compound & symmetry & system & method & remark & result \\
\hline
hexagonal neodymium gold antimonide (NdAuSb) & P6$_3$/mmc & (10$\bar{1}$4) facet, Au termination above Sb & r²SCAN & - & work function φ 3.8 eV \\
orthorhombic erbium cobalt telluride (Er$_6$CoTe$_2$) & Amm2 & (031) facet, Er termination above 2 Er and, on the other side, 2 Er termination above 2 Te & r2SCAN+rVV10 & - & average surface energy of the two slab faces 1.03 J/m²; directionally averaged mean tensile surface stress f 0.8 N/m \\
(001) orthorhombic C$_4$H$_6$MnO$_6$ surface & P2$_1$2$_1$2$_1$ & H (out of H$_3$O$_2$) termination above H$_2$O$_2$ (out of H$_3$O$_2$) and MnO, from the bulk band edges & r2SCAN+U+rVV10 & - & ionization energy 5.5 eV \\
orthorhombic tantalum chromium phosphide (TaCrP) & Pnma & (210) facet, P termination above Ta & r²SCAN & - & γ$_{surf}$ 1.9 J/m² \\
beta-GaSe & P63/mmc & F on Se's site & r2SCAN+rVV10 with HSE06 band edges & - & zero-phonon line for electron capture in charge state 0 1.05 eV; reorganisation energy λ for electron capture by a centre of charge 0 0.82 eV; avg. phonon energy (e⁻ capture at q = 0) 13 meV; lower bound on the Huang–Rhys factor S for electron capture in charge state 0 61.9; classical energy barrier to non-radiative electron capture by the defect in charge state 0 0.02 eV \\
hafnon (HfSiO$_4$) & - & phosphorus dopant on a silicon site next to a hafnium vacancy ($\mathrm{P_{Si}}$–$\mathrm{V_{Hf}}$) & r²SCAN & the host may rearrange around P_Si–v_Hf(+1); P_Si–v_Hf can rearrange into a lower defect & (1-/1+) defect level above the top of the valence band 0.52 eV \\
orthorhombic calcium yttrium sulfide (CaY$_2$S$_4$) & Pnma & nitrogen dopant on a sulfur site ($\mathrm{N_{S}}$), Wyckoff 4c, x = 0.47, y = 0.25, z = 0.12 & r2SCAN with HSE06 band edges & - & zero-phonon line for electron capture in charge state 0 1.91 eV; reorganisation energy λ for electron capture by a centre of charge 0 0.84 eV; avg. phonon energy (e⁻ capture at q = 0) 28 meV; lower bound on the Huang–Rhys factor S for electron capture in charge state 0 30.2; classical energy barrier to non-radiative electron capture by the defect in charge state 0 0.35 eV; emission maximum assuming radiative electron capture by a center of charge 0 1.08 eV \\
monoclinic sodium manganese fluoride (NaMnF$_4$) & P2$_1$/c & (10$\bar{1}$) facet, F termination above F and NaMn, from the bulk band edges & r2SCAN+U & - & electron affinity χ 5.4 eV \\
tetragonal silver indium gallium telluride (Ag$_2$InGaTe$_4$) & I$\bar{4}$ & fluorine dopant on a tellurium site ($\mathrm{F_{Te}}$) & r2SCAN+rVV10 with HSE06 band edges & - & (1-/1+) defect level above the top of the valence band 0.56 eV; (1-/1+) defect level below the bottom of the conduction band 0.57 eV \\
CaNi2Si2 & I4/mmm & (101) surface, ending in Ca over Ni & r²SCAN & - & work function φ 2.2 eV \\
monoclinic MnGeSe$_4$ & P2/m & - & r2SCAN+rVV10 & - & nearest-neighbour bond length d(Mn–Se) 2.48 Å; nearest-neighbour bond length d(Ge–Se) 2.55 Å \\
Ga4AsP3 & P-43m & (100) surface, ending in half a plane of Ga over 2 P and, on the other side, ending in half a plane of Ga over AsP & r²SCAN & - & average surface energy of the two slab faces 1.17 J/m²; bulk CBM minus lowest unoccupied surface-state energy 0.42 eV; directionally averaged mean tensile surface stress f -0.1 N/m \\
orthorhombic barium germanide (Ba$_2$Ge) & Pnma & yttrium dopant on a barium site ($\mathrm{Y_{Ba}}$), Wyckoff 4c, x = 0.15, y = 0.25, z = 0.58 & r2SCAN with HSE06 band edges & further charges may be stable & (0/1+) defect level above the top of the valence band 0.31 eV; donor ionization energy (0/1+) 0.00 eV \\
YCrS3 & Pnma & (010) surface, ending in half a plane of Cr over S, from the bulk band edges & r²SCAN & - & electron affinity χ 4.6 eV \\
Bi2O2(SeO4) & Ccce & C on O's site, site 16i at 0.16 0.18 0.41 & r2SCAN with HSE06 band edges & further charges may be stable & (1+/2+) defect level above the top of the valence band 1.64 eV; (1+/2+) defect level below the bottom of the conduction band 1.89 eV; (0/1+) defect level above the top of the valence band 2.06 eV; donor ionization energy (0/1+) 1.47 eV \\
rhombohedral thallium bismuth telluride (TlBiTe$_2$) & R$\bar{3}$m & neutral tellurium vacancy ($\mathrm{V_{Te}}$), Te-rich growth conditions & r2SCAN+rVV10 & - & ΔE$_f$ 1.9 eV \\
AgIrF6 & R-3 & (01-12) surface, ending in F over 2 F & r²SCAN & - & γ$_{surf}$ 0.1 J/m² \\
rhombohedral LiNbO$_3$ & R3c & magnesium dopant on a lithium site ($\mathrm{Mg_{Li}}$), under the most favorable growth conditions for the defect & r2SCAN with HSE06 band edges & further charges may be stable & formation energy E$_f$ of the defect with charge +1 for a Fermi level at the top of the valence band -3.94 eV \\
monoclinic Ag$_2$MgSiSe$_3$S & Cm & fluorine dopant on a selenium site ($\mathrm{F_{Se}}$), Wyckoff site 4b, x = 0.11, y = 0.23, z = 0.71 & r2SCAN with HSE06 band edges & - & zero-phonon line (ZPL) for hole capture at q = -1 1.20 eV; structural relaxation energy after a defect of charge -1 captures a hole 0.69 eV; mean energy of the phonons coupled to hole capture by a centre of charge -1 15 meV; lower limit on the Huang–Rhys factor for hole capture by a center of charge -1 45.2; classical barrier ΔE$_b$ for non-radiative hole capture in the -1 charge state 0.09 eV; emission peak energy for radiative hole capture in charge state -1 0.51 eV \\
orthorhombic thorium iron boride (Th$_2$FeB$_{10}$) & Pbam & (201) facet, 2 B termination above B & r²SCAN & - & outward relaxation of surface B atoms relative to the slab center -0.15 Å \\
(10$\bar{1}$) monoclinic Sr$_6$Bi$_2$PN surface & P2$_1$/c & Sr termination above Sr and Sr, from the bulk band edges & HSE06 & - & electron affinity χ 1.4 eV \\
orthorhombic intermetallic DyZn$_2$ & Imma & neutral zinc vacancy ($\mathrm{V_{Zn}}$), Zn-rich growth conditions & r²SCAN & - & ΔE$_f$ 1.8 eV \\
Ca3AsN & Pm-3m & (110) surface, ending in half a plane of Ca over CaAsN & r²SCAN & The ionisation energy lies outside the usual range, so it may be wrong & bulk CBM minus lowest unoccupied surface-state energy 0.56 eV; tensile surface stress τ averaged over in-plane directions 0.6 N/m \\
monoclinic SiS$_2$ & P2$_1$/c & - & r2SCAN+rVV10 & - & nearest-neighbour bond length d(Si–S) 2.13 Å \\